Computed values

Mo(110) covered by a half-monolayer O adlayer in threefold hollows, (2×1) periodicity, one impact of a neutral 25 eV Ar atom, along the surface normal, aimed 0.1 Å off the outermost atom (O), line of flight 0.10 Å from O located 1.1 Å above the top and 1.65 Å from Mo at the top, substrate at 0 K, depths positive below the host's highest atom, negative above; r2SCAN molecular dynamics (remark: one trajectory, not a mean); total kinetic energy of the slab atoms after 1.2 fs 0.00 eV; total kinetic energy of the slab atoms after 7.1 fs 0.00 eV; total kinetic energy of the slab atoms after 13.1 fs 0.06 eV; total kinetic energy of the slab atoms after 19.6 fs 1.94 eV; total kinetic energy of the slab atoms after 24.6 fs 6.73 eV; total kinetic energy of the slab atoms after 32.8 fs 15.99 eV
α-quartz SiO2(0001) with 9.7 geminal silanols per nm², one impact of a neutral 50 eV Ar atom, incident along the normal, aimed at a point 0.1 Å from the highest Si atom, on a line that passes 1.36 Å from O at the top and 1.42 Å from O 0.2 Å below the top, slab at 0 K, depths below the host's highest atom, negative above it; r2SCAN molecular dynamics (remark: the total energy wasn't well conserved; one trajectory, not a mean); total kinetic energy of the slab atoms after 0.8 fs 0.00 eV; total kinetic energy of the slab atoms after 5 fs 0.00 eV; total kinetic energy of the slab atoms after 9.2 fs 0.03 eV; total kinetic energy of the slab atoms after 13.5 fs 0.76 eV; total kinetic energy of the slab atoms after 19 fs 9.44 eV; total kinetic energy of the slab atoms after 21.1 fs 17.65 eV
single free-standing layer of hexagonal BN, one impact of a neutral 25 eV Ne atom, θ = 0°, impact parameters 0.71 Å to the topmost B and 0.73 Å to the topmost N, T = 0 K, depth z positive into the slab from the highest host atom, z < 0 above it; r2SCAN molecular dynamics (remark: one trajectory, not a mean); total kinetic energy of the slab atoms after 0.8 fs 0.00 eV; total kinetic energy of the slab atoms after 5 fs 0.00 eV; total kinetic energy of the slab atoms after 9.3 fs 0.08 eV; total kinetic energy of the slab atoms after 14.7 fs 4.31 eV; total kinetic energy of the slab atoms after 35.5 fs 9.55 eV; total kinetic energy of the slab atoms after 52.9 fs 10.15 eV
clean (100) surface of TiN, one impact of a neutral 25 eV Ar atom, normal incidence (polar angle 0°), impact parameter 0.1 Å to the highest atom (N), 0.10 Å to top N and 0.10 Å to Ti 2.2 Å below the top, slab temperature 0 K, depths below the host's topmost atom, negative above; r2SCAN molecular dynamics (remark: one trajectory, not a mean); total kinetic energy of the slab atoms after 1.2 fs 0.00 eV; total kinetic energy of the slab atoms after 7.1 fs 0.00 eV; total kinetic energy of the slab atoms after 13.1 fs 0.03 eV; total kinetic energy of the slab atoms after 19.4 fs 1.06 eV; total kinetic energy of the slab atoms after 23.9 fs 4.50 eV; total kinetic energy of the slab atoms after 28.5 fs 5.59 eV
H/Si(100)-(2×1) at 1 ML, one H on every dimer atom, with 3.4 per nm² of the H exchanged for F, one impact of a neutral 25 eV Ar atom, straight down the normal, aimed 1.44 Å off the F atom sitting 1.5 Å above the top and 1.75 Å off the Si atom at the top, slab at 0 K, depth measured downward from the host's highest atom, negative above; r2SCAN molecular dynamics (remark: one trajectory, not a mean); total kinetic energy of the slab atoms after 284.9 fs 6.88 eV; total kinetic energy of the slab atoms after 325.4 fs 6.10 eV
fluorinated monoclinic HfO$_{2}$(-111) surface with 18.3 F atoms per nm², one impact of a neutral 25 eV Ar atom, tilted 55° from normal incidence, impact parameter 1.61 Å relative to F 1.2 Å above the top and 1.79 Å relative to F 0.3 Å above the top, 0 K, depth referenced to the highest host atom (negative above); r2SCAN molecular dynamics (remark: one trajectory, not a mean); total kinetic energy of the slab atoms after 36.9 fs 0.89 eV; total kinetic energy of the slab atoms after 43.4 fs 3.07 eV; total kinetic energy of the slab atoms after 53.5 fs 7.34 eV; total kinetic energy of the slab atoms after 83.9 fs 9.14 eV; total kinetic energy of the slab atoms after 113.8 fs 8.01 eV; total kinetic energy of the slab atoms after 137.8 fs 8.86 eV
bare amorphous InGaZnO4, one impact of a neutral 25 eV Ar atom, incident along the normal, aimed at a point 0.1 Å from the middle of the widest gap between the top atoms, on a line that passes 1.13 Å from O 1.8 Å below the top and 1.83 Å from Zn 2.4 Å below the top, slab at 0 K, depths below the host's highest atom, negative above it; r2SCAN molecular dynamics (remark: the total energy wasn't well conserved; one trajectory, not a mean; a learned potential made the glass); total kinetic energy of the slab atoms after 393.3 fs 7.01 eV; total kinetic energy of the slab atoms after 435.3 fs 6.38 eV
clean (100) surface of MgO, one impact of a neutral 35 eV Ar atom, normal incidence (polar angle 0°), impact parameter 0.1 Å to the highest atom (O), 0.09 Å to top O and 0.10 Å to Mg 2.1 Å below the top, slab temperature 0 K, depths below the host's topmost atom, negative above; r2SCAN molecular dynamics (remark: the total energy wasn't well conserved; one trajectory, not a mean); total kinetic energy of the slab atoms after 1 fs 0.00 eV; total kinetic energy of the slab atoms after 6 fs 0.00 eV; total kinetic energy of the slab atoms after 11 fs 0.02 eV; total kinetic energy of the slab atoms after 16.3 fs 1.07 eV; total kinetic energy of the slab atoms after 19.9 fs 5.61 eV; total kinetic energy of the slab atoms after 23.9 fs 10.41 eV